Within LDA, ordered Si₀.₅Ge₀.₅ (space group P3m1) (under uniaxial strain of +1% in the [1-100] direction) is found to have a volume per atom of 21 A^3/atom. Within PBEsol, PdPt₂Ni₂ (space group Imm2) is found to have an electronic density of states near the Fermi level (within about 0.2 eV) of 1.609 states/eV per atom, a spin polarization near the Fermi level of -49.92 % and a largest on-site spin moment of 0.782 μ_B. GeInSbTe4 (space group R3m) was studied in r²SCAN (remark: doubtful: it includes the strain energy of another functional's geometry), where its formation enthalpy equals 0.0 eV per atom. GeBi4Te7 (space group P-3m1) was studied in rev-vdW-DF2, where its hole effective mass m_h* harmonically averaged over directions equals 0.084 m_e.